At the PBE0-D3(BJ)//ωB97X-D3(BJ) level, the gas-phase protolytic ligand exchange SiH(CH3)2(N(CH3)2) + H2 → SiH2(CH3)(N(CH3)2) + CH4 (remark: the same calculation in ωB97M-V missed its lab check on activation energies) shows an enthalpy of activation at 298 K (singlet pathway, from separated reactants) of 249.9 kJ mol⁻¹.
According to PW6B95-D3(BJ)//ωB97X-D3(BJ), the protonolysis reaction SiHF3(g) + H2(g) → SiH2F2(g) + HF(g) (remark: the same calculation in ωB97M-V missed its lab check on activation energies) has an enthalpy of activation at 298 K (singlet pathway, from separated reactants) of 253.1 kJ mol⁻¹.
At the ωB97M-V//ωB97X-D3(BJ) level, the protonolysis reaction SiH(CH3)(OH)2(g) + H2O(g) → SiH(OH)3(g) + CH4(g) (remark: this method missed its lab check on activation energies) shows an enthalpy of activation at 298 K (singlet pathway, from separated reactants) of 150.7 kJ mol⁻¹.
According to r2SCAN-D4//ωB97X-D3(BJ), the protonolysis reaction In(CH3)3(g) + CH3SH(g) → In(CH3S)(CH3)2(g) + CH4(g) (remark: the same calculation in ωB97M-V missed its lab check on activation energies) has an enthalpy of activation at 298 K (singlet pathway, from separated reactants) of 14.0 kJ mol⁻¹.
At the CCSD(T)//ωB97X-D3(BJ) level, the abstraction reaction Zn(C2H5)2 + NH2 → Zn(C2H4)(C2H5) + NH3 in the gas phase (remark: the same calculation in ωB97M-V missed its lab check on activation energies; its basis overbinds saddles with such heavy atoms, so the barrier is probably too low) shows an enthalpic barrier at 298 K from infinitely separated reactants along the doublet reaction path of -20.2 kJ mol⁻¹.
According to PW6B95-D3(BJ)//ωB97X-D3(BJ), the protonolysis reaction Si(OCH3)4(g) + HBr(g) → SiBr(OCH3)3(g) + CH3OH(g) (remark: the same calculation in ωB97M-V missed its lab check on activation energies) has an enthalpy of activation at 298 K (singlet pathway, from separated reactants) of 62.4 kJ mol⁻¹.
At the PW6B95-D3(BJ)//ωB97X-D3(BJ) level, the gas-phase protolysis ReF6 + HCl → ReClF5 + HF (remark: the same calculation in ωB97M-V missed its lab check on activation energies; strong spin-orbit coupling is left out) shows an enthalpic barrier at 298 K from infinitely separated reactants along the doublet reaction path of 91.9 kJ mol⁻¹.
According to ωB97M-V//ωB97X-D3(BJ), the gas-phase protolysis Mo(CH2CHCH2)Cp(CO)2 + (CH3)2NNH2 → Mo(CH3N(CH3)NH)Cp(CO)2 + CH3CHCH2 (remark: this method missed its lab check on activation energies) has an enthalpy of activation at 298 K (singlet pathway, from separated reactants) of 118.9 kJ mol⁻¹.
According to PW6B95-D3(BJ)//ωB97X-D3(BJ), the homogeneous gas reaction VOCl3 + SiF2 → VO(SiClF2)Cl2 (bond insertion) (remark: the same calculation in ωB97M-V missed its lab check on activation energies) has an enthalpy of activation at 298 K (singlet pathway, from separated reactants) of 3.6 kJ mol⁻¹.
At the PW6B95-D3(BJ)//ωB97X-D3(BJ) level, the protonolysis reaction TiF2I2(g) + HF(g) → TiF3I(g) + HI(g) (remark: the same calculation in ωB97M-V missed its lab check on activation energies) shows an enthalpy of activation at 298 K (singlet pathway, from separated reactants) of 28.7 kJ mol⁻¹.
At the PBE0-D3(BJ)//ωB97X-D3(BJ) level, the abstraction reaction B(CH3)3 + OH → B(CH2)(CH3)2 + H2O in the gas phase (remark: the same calculation in ωB97M-V missed its lab check on activation energies) shows an enthalpic barrier at 298 K from infinitely separated reactants along the doublet reaction path of -13.4 kJ mol⁻¹.
At the r2SCAN-D4//ωB97X-D3(BJ) level, the protonolysis reaction HfI4(g) + H2O2(g) → Hf(OOH)I3(g) + HI(g) (remark: the same calculation in ωB97M-V missed its lab check on activation energies) shows an enthalpy of activation at 298 K (singlet pathway, from separated reactants) of -11.9 kJ mol⁻¹.
At the r2SCAN-D4//ωB97X-D3(BJ) level, the gas-phase protolysis Pt(MeCp)(CH3)3 + CH3CH2OH → Pt(CH3CH2O)(MeCp)(CH3)2 + CH4 (remark: the same calculation in ωB97M-V missed its lab check on activation energies) shows an enthalpy of activation at 298 K (singlet pathway, from separated reactants) of 140.6 kJ mol⁻¹.
According to PW6B95-D3(BJ)//ωB97X-D3(BJ) (ωB97X-V for some structures), the silyl-transfer reaction WOF4 + SiH2Cl2 → WO(SiHCl2)F3 + HF in the gas phase (remark: not checked against measurements) has an enthalpy of activation at 298 K (singlet pathway, from separated reactants) of 199.0 kJ mol⁻¹.
According to r2SCAN-D4//ωB97X-D3(BJ), the oxidative addition reaction Rh(CH2CHCH2)(CO) + SiH2Cl2 → Rh(CH2CHCH2)(SiH2Cl)Cl(CO) in the gas phase (remark: the same calculation in ωB97M-V missed its lab check on activation energies; part of the path wasn't followed, so the barrier may be higher; a lower saddle may exist) has an enthalpy of activation at 298 K (singlet pathway, from separated reactants) of -70.9 kJ mol⁻¹.
According to r2SCAN-D4//ωB97X-D3(BJ), the protonolysis reaction SiCl2(OCH3)2(g) + CH3OH(g) → SiCl(OCH3)3(g) + HCl(g) (remark: the same calculation in ωB97M-V missed its lab check on activation energies; part of the path wasn't followed, so the barrier may be higher) has an enthalpy of activation at 298 K (singlet pathway, from separated reactants) of 54.9 kJ mol⁻¹.